With r2SCAN, we obtain for a neutral Bi-on-In antisite in InGa2SbBi2 (P3m1) (24-atom cell) an average outward movement of the atoms coordinating the defect site of 0.167 Å and a maximum change in position of a host atom of 0.232 Å. With PBEsol, we obtain for a neutral missing Mo atom in Mo1 N3 W2 (P-6m2) (24-atom simulation cell) an average outward movement of the atoms coordinating the defect site of 0.015 Å and a maximum change in position of a host atom of 0.085 Å. With PBE, we obtain for a neutral missing C atom in C1 Si6 Sn1 (P-42m) (32-atom simulation cell) an average outward movement of the atoms coordinating the defect site of -0.009 Å and a maximum change in position of a host atom of 0.407 Å. Calculations on a neutral Pt-on-Cu antisite (next to 8 Cu and 4 Pt) in PtCu4 (Immm) (35-atom cell) with PBEsol yield an average outward movement of the atoms coordinating the defect site of 0.039 Å and a maximum change in position of a host atom of 0.077 Å. Calculations on a neutral In-on-As antisite defect (next to 4 In) in As2 Ga1 In2 P1 (P3m1) (24-atom simulation cell) with PBEsol yield an average outward movement of the atoms coordinating the defect site of 0.118 Å and a maximum change in position of a host atom of 0.244 Å. Calculations on a neutral missing Ba atom in tetragonal Ba122 (25-atom simulation cell) with PBE (remark: doubtful) yield an average outward movement of the atoms coordinating the defect site of -0.024 Å and a maximum change in position of a host atom of 0.165 Å. With PBEsol, we obtain for a neutral missing N atom (next to 3 Ti and 3 Zr) in N3 Ti2 Zr1 (P-3m1) (24-atom simulation cell) an average outward movement of the atoms coordinating the defect site of 0.051 Å and a maximum change in position of a host atom of 0.079 Å. Calculations on a neutral Si-on-Ge antisite defect in Ge1 N4 Si1 Zn2 (Pc) (32-atom simulation cell) with PBEsol yield an average outward movement of the atoms coordinating the defect site of -0.093 Å and a maximum change in position of a host atom of 0.100 Å. Calculations on a neutral Si vacancy in PbSiGe2 (P3m1) (36-atom cell) with PBEsol yield an average outward movement of the atoms coordinating the defect site of -0.423 Å and a maximum change in position of a host atom of 0.461 Å. With PBE, we obtain for a neutral Ga-on-Al antisite defect (site 3 of 5) in Al5 Ga1 N6 (Cm) (36-atom simulation cell) an average outward movement of the atoms coordinating the defect site of 0.053 Å and a maximum change in position of a host atom of 0.060 Å. With PBEsol, we obtain for a neutral missing Se atom in Ge3 S1 Se1 Te1 (P3m1) (24-atom simulation cell) an average outward movement of the atoms coordinating the defect site of -0.216 Å and a maximum change in position of a host atom of 0.741 Å. Calculations on a neutral missing Si atom (site 1 of 3) in Ge6 Si5 Sn1 (Pmm2) (24-atom simulation cell) with PBEsol yield an average outward movement of the atoms coordinating the defect site of -0.346 Å and a maximum change in position of a host atom of 0.754 Å. With PBEsol, we obtain for a neutral K vacancy in KNbO3 (Amm2) (30-atom cell) an average outward movement of the atoms coordinating the defect site of 0.027 Å and a maximum change in position of a host atom of 0.045 Å. Calculations on a neutral missing Na atom (14-fold site) in B1 Na1 Pt3 (P6/mmm) (30-atom simulation cell) with r2SCAN yield an average outward movement of the atoms coordinating the defect site of -0.050 Å and a maximum change in position of a host atom of 0.428 Å. Calculations on a neutral Ge-on-Ti antisite defect (site 2 of 2) in Ge1 O8 Ti2 V1 (Cmm2) (24-atom simulation cell) with PBE yield an average outward movement of the atoms coordinating the defect site of -0.038 Å and a maximum change in position of a host atom of 0.051 Å. With PBE, we obtain for a neutral missing N atom in C1 Hf4 N1 S2 (P-3m1) (32-atom simulation cell) an average outward movement of the atoms coordinating the defect site of 0.012 Å and a maximum change in position of a host atom of 0.032 Å. Calculations on a neutral Ti-on-Co antisite in TiNbCo4 (F-43m) (24-atom cell) with PBE yield an average outward movement of the atoms coordinating the defect site of 0.013 Å and a maximum change in position of a host atom of 0.103 Å. Calculations on a neutral missing Zr atom in tetragonal zirconia (24-atom simulation cell) with PBEsol yield an average outward movement of the atoms coordinating the defect site of 0.059 Å and a maximum change in position of a host atom of 0.272 Å. With PBE, we obtain for a neutral Sb-on-Al antisite defect (next to 3 As and 1 Sb) in Al2 As3 In4 Sb3 (P1) (24-atom simulation cell) an average outward movement of the atoms coordinating the defect site of 0.201 Å and a maximum change in position of a host atom of 0.257 Å. With PBEsol, we obtain for a neutral missing In atom in Ga1 In1 N2 (P3m1) (36-atom simulation cell) an average outward movement of the atoms coordinating the defect site of 0.059 Å and a maximum change in position of a host atom of 0.196 Å. With PBE, we obtain for a neutral missing O atom (site 4 of 4) in I6 Li1 Na1 O16 (P-4) (24-atom simulation cell) an average outward movement of the atoms coordinating the defect site of 0.173 Å and a maximum change in position of a host atom of 0.792 Å. With PBEsol, we obtain for a neutral Ga-on-Mn antisite in MnGa4 (Im-3m) (30-atom cell) an average outward movement of the atoms coordinating the defect site of 0.063 Å and a maximum change in position of a host atom of 0.067 Å. Calculations on a neutral Na-on-Li antisite defect in Li1 Na1 Nb2 O6 (R3) (40-atom simulation cell) with r2SCAN yield an average outward movement of the atoms coordinating the defect site of 0.074 Å and a maximum change in position of a host atom of 0.126 Å. Calculations on a neutral missing Sn atom in Se4 Sn1 Ta1 (P2/m) (24-atom simulation cell) with PBE+D3(BJ) yield an average outward movement of the atoms coordinating the defect site of -0.077 Å and a maximum change in position of a host atom of 0.215 Å. With PBEsol, we obtain for a neutral missing Mg atom in Mg1 O2 Zn1 (P-4m2) (32-atom simulation cell) an average outward movement of the atoms coordinating the defect site of 0.205 Å and a maximum change in position of a host atom of 0.212 Å. Calculations on a neutral Al vacancy in Fe3Al (Fm-3m) (32-atom cell) with PBE yield an average outward movement of the atoms coordinating the defect site of -0.208 Å and a maximum change in position of a host atom of 0.208 Å. With PBEsol, we obtain for a neutral missing Si atom in tetragonal diplatinum silicide (24-atom simulation cell) an average outward movement of the atoms coordinating the defect site of -0.043 Å and a maximum change in position of a host atom of 0.043 Å. With PBE, we obtain for a neutral Ge vacancy in PbGe (F-43m) (32-atom cell) an average outward movement of the atoms coordinating the defect site of -0.430 Å and a maximum change in position of a host atom of 0.430 Å. Calculations on a neutral La vacancy in hexagonal La2O3 (P-3m1) (under +1% of biaxial strain in the (0001) plane, 30-atom cell) with PBE yield an average outward movement of the atoms coordinating the defect site of 0.366 Å and a maximum change in position of a host atom of 0.958 Å. Calculations on a neutral missing O atom in Nb1 O6 Sr2 Ti1 (Fm-3m) (30-atom simulation cell) with PBEsol yield an average outward movement of the atoms coordinating the defect site of 0.003 Å and a maximum change in position of a host atom of 0.089 Å. Calculations on a neutral missing S atom in ZrS2 (zirconium disulfide) (P-3m1) (27-atom supercell at -4.5% (0001) epitaxial strain) with PBE+D3(BJ) yield an average outward movement of the atoms coordinating the defect site of 0.252 Å and a maximum change in position of a host atom of 0.261 Å. Calculations on a neutral Sb vacancy in Cu4SbAs (P4mm) (24-atom cell) with PBE yield an average outward movement of the atoms coordinating the defect site of -0.067 Å and a maximum change in position of a host atom of 0.107 Å.